formula  space group  case  functional  remark  isotropic ⁸⁹Y hyperfine coupling a [MHz]  axial ⁸⁹Y hyperfine coupling b (A∥ = a + 2b) [MHz]
cubic Y2O3  Ia-3  Bi on Y's site, charge -3, spin 1/2, on the Y site with 6 O at a mean 2.28 Å, about C1 symmetry, nucleus: Y with 6 O at 2.13 to 2.48 Å, 3.28 Å from the atom with the most spin  HSE  this charge is never the stable one; the isotropic part lacks core polarization  -14.8  -2.18
wurtzite AlN  -  Li-on-Al substitution neighboring an Y-on-Al substitution (LiAl–YAl), charge -1, spin 1/2, about Cs symmetry, nucleus: Y with 5 N at 2.15 to 2.70 Å, part of the defect, 2.16 Å from the atom with the most spin  PBEsol on HSE06 geometries  the isotropic part lacks core polarization  -0.26  -5.06
sapphire (Al₂O₃)  -  Hf-on-Al substitution neighboring an Y-on-Al substitution (HfAl–YAl), charge 0, spin 1/2, about C3 symmetry, nucleus: Y with 6 O at 2.09 to 2.28 Å, part of the defect, 2.82 Å from the atom with the most spin  HSE  hardly checked against measurements for such a metal; the orbital term is left out, and may be large; the isotropic part lacks core polarization  -14.0  -1.11